CsAuTe2Se in C2/c by DFT (LDA) → directional harmonic mean hole mass ⟨1/mh*⟩⁻¹ 0.796 m_e
(010) CsVCl6 surface in C2/m, 17.2 Å slab by DFT-HSE06 → ionization potential (IP) 8.0 eV
(311) La3Sb surface in Pm-3m, 8.9 Å slab by PET-OMAD-S (machine-learned potential) → surface formation energy 0.7 J m-2
Sc2Ni3Zn in P63/mmc, Ti substitutional on Sc (Ti_Sc), 1 out of 12 by DFT-HSE06 (remark: doubtful: it includes the strain energy of another functional's geometry) → energy of substitution 0.8 eV
Nb2Rh5Pt5 in C2/m by DFT-PBEsol (remark: without LO-TO splitting) → top zone-centre optical mode 221 cm⁻¹
(001) Ca3CrN3 surface in Cmcm, 7.5 Å slab by DFT (LDA) (remark: doubtful: it includes the strain energy of another functional's geometry) → surface formation energy 1.1 J m-2
SnO in Pca21, 2D slab, 2-layer slab by HISS → me* 0.51 m_e
(101) IrCoGe4 surface in P4/mmm, 6.6 Å slab by DFT-PBEsol → mean density of states in a window of roughly ±0.2 eV centred on EF 0.552 states/eV per atom
Ti4Ta4C7N in Fdd2, two widely spaced dopants by DFT-HSE06 (remark: doubtful: it includes the strain energy of another functional's geometry) → pair interaction energy (negative = attractive) 0.091 eV
SrMnNiGe2 in I-4m2, neutral Sr interstitial, 25-atom cell by DFT-PBEsol → mean density of states in a window of roughly ±0.4 eV centred on EF 0.602 states/eV per atom, electron spin polarization in an energy window around EF -15.70 %, net spin magnetization integrated over the cell 12.55 Bohr magnetons, largest atomic spin magnetic moment 2.684 Bohr magnetons
CeCu2Si2, (100)-oriented film, ≈8-Å-thick layer by HSE12s → mean density of states in a window of roughly ±0.2 eV centred on EF 0.579 states/eV per atom
Hf3Ti2Sb3 in P63/mcm, neutral Hf-on-Ti antisite (Hf_Ti), calculated in a cell of 32 atoms by OFR2 → mean density of states in a window of roughly ±0.4 eV centred on EF 0.818 states/eV per atom
CaGe2P2 in R-3m by DFT (LDA) → mean density of states in a window of roughly ±0.2 eV centred on EF 0.085 states/eV per atom
(100) Ti5Ge surface in Cmmm, 7.8 Å slab by DFT-r2SCAN → mean nearest-neighbour distance 2.694 angstrom, slab thickness between the outermost nuclei 5.855 angstrom, smallest interatomic separation 2.666 angstrom
(11-20) TaW2MoN4 surface in P-6m2, 7.1 Å slab by r2SCAN+SOC → work function φ 4.3 eV
NbNi8, (100)-oriented film, film thickness ~11 Å, {110}-oriented with respect to the parent cubic axes, Co in place of the outermost Ni by HSEsol (remark: doubtful) → work function φ 4.2 eV
Co3Cu in P4/mmm by PET-OMat-S (machine-learned potential) → volume 11 Å³/atom
MoCu3Se4 in P-43m, neutral Se vacancy (V_Se), calculated in a cell of 32 atoms by vdW-DF-cx (remark: doubtful: the average over energy may be far from the value at the Fermi level itself, and can even change the other way) → mean density of states in a window of roughly ±0.4 eV centred on EF 0.594 states/eV per atom
(101) Ti2Ag surface in I4/mmm, 14.1 Å slab by DFT (LDA) → work function φ 3.2 eV
ZrVS4 in Pc, (010) surface, 6.0 Å film by r2SCAN+SOC → ionization potential (IP) 6.3 eV
Sr6ZrO8 in Fm-3m by SevenNet-l3i5 (machine-learned potential) → incompressibility 88 GPa
Au4Cu3 in I4/mmm by optPBE-vdW (remark: doubtful: it includes the strain energy of another functional's geometry) → ΔEf 0.0 eV atom⁻¹
Y6P2Sb3As in Cm by PET-OMAD-S (machine-learned potential) → vt (polycrystal) 2.781 km/s, θD^el 312.7 K
L12 PuAl3, neutral Al vacancy (V_Al), calculated in a cell of 32 atoms by HSE12 (remark: not the ground state) → mean density of states in a window of roughly ±0.4 eV centred on EF 0.296 states/eV per atom, electron spin polarization in an energy window around EF -6.97 %, net spin magnetization integrated over the cell 41.79 Bohr magnetons, largest atomic spin magnetic moment 4.793 Bohr magnetons